BN (F-43m), chlorine replacing nitrogen, defect charge +1, spin moment 1 μB, 1×10²⁰ defects per cm³, phonon-electron scattering not included by PBEsol (partly with r²SCAN force constants) + T-matrix and Boltzmann transport (remark: the same calculation in r2SCAN missed its lab check on dopants that give free carriers; the defect's scattering is probably a little low; leaves out scattering by the defect's spin or reorientation; rough, as a distortion around the defect is nearly unstable; rough, as it relaxed to another structure than r2SCAN's; that move may be an artifact of one k-point) → κ_lat(200 K) 446 W/m·K, κ_lat(400 K) 286 W/m·K, κ_lat(600 K) 244 W/m·K
ZnInGaO4 (R3m), Ca on In's site, ordered model, charge -1, no free-carrier scattering, 1e20 defects/cm³, averaged over directions by r²SCAN + T-matrix and Boltzmann transport (remark: this method missed its lab check on dopants that give free carriers; the defect's scattering is probably a little low; the real, disordered material conducts heat much less well) → κ_lat(200 K) 38.7 W/m·K, κ_lat(400 K) 16.3 W/m·K, κ_lat(600 K) 10.4 W/m·K
GaAs, interstitial aluminum, q = +3, n_def = 1 × 10²⁰ cm⁻³, no scattering by free carriers by r²SCAN + T-matrix and Boltzmann transport (remark: this method missed its lab check on dopants that give free carriers; the defect's scattering is probably a little low) → κ_lat(200 K) 37.4 W/m·K, κ_lat(400 K) 20.5 W/m·K, κ_lat(600 K) 14.2 W/m·K
cubic BAs (F-43m), silicon replacing arsenic, q = -1, n_def = 1 × 10²⁰ cm⁻³, no scattering by free carriers by PBEsol (partly with r²SCAN force constants) + T-matrix and Boltzmann transport (remark: the same calculation in r2SCAN missed its lab check on dopants that give free carriers) → κ_lat(200 K) 345 W/m·K, κ_lat(400 K) 206 W/m·K, κ_lat(600 K) 155 W/m·K
rutile SnO2, carbon replacing tin, charge state 0, off-center C resembling a vacancy-interstitial pair, defect density 1e20 cm⁻³, directional average by HSE06 (partly with r²SCAN force constants) + T-matrix and Boltzmann transport (remark: the same calculation in r2SCAN missed its lab check) → κ_lat(200 K) 31.9 W/m·K, κ_lat(400 K) 19.2 W/m·K, κ_lat(600 K) 14.0 W/m·K
bixbyite In2O3, carbon replacing oxygen, defect charge -1, spin moment 1 μB, 1×10²⁰ defects per cm³, phonon-electron scattering not included by HSE06 (partly with r²SCAN force constants) + T-matrix and Boltzmann transport (remark: the same calculation in r2SCAN missed its lab check on dopants that give free carriers; the defect's scattering is probably a little low; leaves out scattering by the defect's spin or reorientation; the change in the bonds probably reaches beyond the atoms calculated) → κ_lat(200 K) 18.6 W/m·K, κ_lat(400 K) 8.60 W/m·K, κ_lat(600 K) 5.90 W/m·K
zinc-blende Ge0.5Si0.5, indium replacing silicon, ordered approximant, net defect charge -1 e, 1×10²⁶ defects/m³, e-ph scattering omitted by PBEsol (partly with r²SCAN force constants) + T-matrix and Boltzmann transport (remark: the same calculation in r2SCAN missed its lab check on dopants that give free carriers; the real, disordered material conducts heat much less well) → κ_lat(200 K) 62.3 W/m·K, κ_lat(400 K) 35.3 W/m·K, κ_lat(600 K) 25.6 W/m·K
AlN, silver replacing aluminum, charge state -2, free-carrier scattering neglected, defect concentration 1 × 10²⁰ cm⁻³, directionally averaged by r²SCAN + T-matrix and Boltzmann transport (remark: this method missed its lab check on dopants that give free carriers; the defect's scattering is probably a little low) → κ_lat(200 K) 152 W/m·K, κ_lat(400 K) 97.2 W/m·K, κ_lat(600 K) 72.6 W/m·K
4H-SiC (P63mc), magnesium replacing carbon, polytype 4H, Mg relaxed away from the quasi-cubic C position, defect charge +2, 2 unpaired electrons, 1×10²⁰ defects per cm³, phonon scattering by carriers excluded, mean over directions by HSE06 (partly with r²SCAN force constants) + T-matrix and Boltzmann transport (remark: the same calculation in r2SCAN missed its lab check on dopants that give free carriers; the defect's scattering is probably a little low; leaves out scattering by the defect's spin or reorientation; may not be converged in the phonon mesh; from a small supercell, whose images affect the defect strongly) → κ_lat(200 K) 262 W/m·K, κ_lat(400 K) 124 W/m·K, κ_lat(600 K) 88.2 W/m·K
monoclinic Ga2O3, oxygen vacancies, 4-fold coordinated O site, defect charge +2, 1e20 defects per cm³, isotropic average, scattering by free carriers not included by r²SCAN + T-matrix and Boltzmann transport (remark: this method missed its lab check on dopants that give free carriers; the defect's scattering is probably a little low; a lower structure may have been missed; this charge state may not be the stable one) → κ_lat(200 K) 23.0 W/m·K, κ_lat(400 K) 11.5 W/m·K, κ_lat(600 K) 7.78 W/m·K
C (Fd-3m), substitutional magnesium atom, defect charge +1, spin moment 3 μB, concentration 1·10²⁰ cm⁻³, neglecting scattering by free electrons and holes by HSE06 (partly with r²SCAN force constants) + T-matrix and Boltzmann transport (remark: the same calculation in r2SCAN missed its lab check on dopants that give free carriers; leaves out scattering by the defect's spin or reorientation; from a small supercell, whose images affect the defect strongly) → κ_lat(200 K) 1120 W/m·K, κ_lat(400 K) 571 W/m·K, κ_lat(600 K) 477 W/m·K
InAs by PBEsol (partly with r²SCAN force constants) + Boltzmann transport (3- and 4-phonon and isotope scattering) (remark: the host's gap nearly or wholly closes in this functional; only informally compared with measurements) → κ_lat(200 K) 35.9 W/m·K, κ_lat(300 K) 20.8 W/m·K, κ_lat(400 K) 14.1 W/m·K, κ_lat(600 K) 8.20 W/m·K; vs lab value: thermal conductivity 26 W/(m K) (zincblende, 298 K)
Ge, substitutional calcium atom, q = -2, Ca relaxed off-site to a vacancy–interstitial-like geometry, no electron–phonon scattering, defect density 1e20 cm⁻³ by r²SCAN + T-matrix and Boltzmann transport (remark: this method missed its lab check on dopants that give free carriers) → κ_lat(200 K) 31.8 W/m·K, κ_lat(400 K) 20.1 W/m·K, κ_lat(600 K) 15.1 W/m·K
Si, interstitial iron, neutral defect with 2 unpaired electrons, concentration 1 × 10²⁰ cm⁻³ by r²SCAN + T-matrix and Boltzmann transport (remark: this method missed its lab check; leaves out scattering by the defect's spin or reorientation) → κ_lat(200 K) 138 W/m·K, κ_lat(400 K) 70.3 W/m·K, κ_lat(600 K) 48.3 W/m·K
MgO, interstitial copper, q = +1, n_def = 1 × 10²⁰ cm⁻³, no scattering by free carriers by PBEsol (partly with r²SCAN force constants) + T-matrix and Boltzmann transport (remark: the same calculation in r2SCAN missed its lab check on dopants that give free carriers; the defect's scattering is probably a little low; may not be converged in the phonon mesh; rough, as an atom is too loosely held to be harmonic) → κ_lat(200 K) 43.2 W/m·K, κ_lat(400 K) 26.5 W/m·K, κ_lat(600 K) 18.5 W/m·K
InP, indium vacancies, q = -3, n_def = 1 × 10²⁰ cm⁻³, no scattering by free carriers by r²SCAN + T-matrix and Boltzmann transport (remark: this method missed its lab check on dopants that give free carriers; the defect's scattering is probably a little low; the change in the bonds probably reaches beyond the atoms calculated; a lower structure may have been missed; this charge state may not be the stable one) → κ_lat(200 K) 20.7 W/m·K, κ_lat(400 K) 12.9 W/m·K, κ_lat(600 K) 9.62 W/m·K
wurtzite GaN (P63mc), F on N's site, neutral, F relaxed off the site, like an interstitial beside a vacancy, 1e20 defects/cm³, averaged over directions by r²SCAN + T-matrix and Boltzmann transport (remark: this method missed its lab check; rough, as an atom is too loosely held to be harmonic) → κ_lat(200 K) 99.1 W/m·K, κ_lat(400 K) 63.6 W/m·K, κ_lat(600 K) 49.1 W/m·K
cubic BP, arsenic replacing boron, defect conc. 1E20/cm³, charge 0 by r²SCAN + T-matrix and Boltzmann transport (remark: this method missed its lab check; rough, as its electronic state depends on the k-points) → κ_lat(200 K) 197 W/m·K, κ_lat(400 K) 107 W/m·K, κ_lat(600 K) 80.0 W/m·K
monoclinic HfO2, tantalum replacing hafnium, charge state +1, free-carrier scattering neglected, defect concentration 1 × 10²⁰ cm⁻³, directionally averaged by PBEsol (partly with r²SCAN force constants) + T-matrix and Boltzmann transport (remark: the same calculation in r2SCAN missed its lab check on dopants that give free carriers; the defect's scattering is probably a little low; the change in the bonds probably reaches beyond the atoms calculated; the host's anharmonic force constants fit less well than usual) → κ_lat(200 K) 21.3 W/m·K, κ_lat(400 K) 9.38 W/m·K, κ_lat(600 K) 6.24 W/m·K
ZnO, carbon replacing oxygen, charge state 0, 2 unpaired spins, defect concentration 1e20 cm⁻³, isotropic average by HSE06 (partly with r²SCAN force constants) + T-matrix and Boltzmann transport (remark: the same calculation in r2SCAN missed its lab check; leaves out scattering by the defect's spin or reorientation; the change in the bonds probably reaches beyond the atoms calculated; from a small supercell, whose images affect the defect strongly) → κ_lat(200 K) 46.3 W/m·K, κ_lat(400 K) 25.2 W/m·K, κ_lat(600 K) 17.0 W/m·K
AlAs, tin replacing arsenic, q = -1, n_def = 1 × 10²⁰ cm⁻³, no scattering by free carriers by HSE06 (partly with r²SCAN force constants) + T-matrix and Boltzmann transport (remark: the same calculation in r2SCAN missed its lab check on dopants that give free carriers; the defect's scattering is probably a little low) → κ_lat(200 K) 61.7 W/m·K, κ_lat(400 K) 34.7 W/m·K, κ_lat(600 K) 24.6 W/m·K
corundum (Al2O3), scandium replacing aluminum, isotropic average, with 1e20 neutral defects per cm³ by HSE06 (partly with r²SCAN force constants) + T-matrix and Boltzmann transport (remark: the same calculation in r2SCAN missed its lab check) → κ_lat(200 K) 59.3 W/m·K, κ_lat(400 K) 23.6 W/m·K, κ_lat(600 K) 15.4 W/m·K
wurtzite InN (P63mc), Sn on In's site, charge +1, no free-carrier scattering, 1e20 defects/cm³, averaged over directions by PBEsol (partly with r²SCAN force constants) + T-matrix and Boltzmann transport (remark: the same calculation in r2SCAN missed its lab check on dopants that give free carriers; the defect's scattering is probably a little low; the host's gap nearly or wholly closes in this functional) → κ_lat(200 K) 151 W/m·K, κ_lat(400 K) 67.4 W/m·K, κ_lat(600 K) 41.8 W/m·K
monoclinic ZrO2 (P21/c), oxygen vacancies, 4-fold coordinated O site, defect charge +2, 1e20 defects per cm³, isotropic average, scattering by free carriers not included by HSE06 (partly with r²SCAN force constants) + T-matrix and Boltzmann transport (remark: the same calculation in r2SCAN missed its lab check on dopants that give free carriers; the defect's scattering is probably a little low; the host's anharmonic force constants fit less well than usual; a lower structure may have been missed; this charge state may not be the stable one) → κ_lat(200 K) 14.0 W/m·K, κ_lat(400 K) 7.28 W/m·K, κ_lat(600 K) 5.21 W/m·K